formula, functional, remark, log10 of the upper limit to the high-pressure-limit rate constant (s⁻¹) at 200 °C, log10 of the upper limit to the high-pressure-limit rate constant (s⁻¹) at 300 °C, log10 of the upper limit to the high-pressure-limit rate constant (s⁻¹) at 400 °C
gas-phase reaction Al(vinyl)3 → Al(vinyl)2 + vinyl, a collision-limit estimate on ωB97M-V//PBE0-D3(BJ), not checked against measurements, -24.4, -16.8, -11.4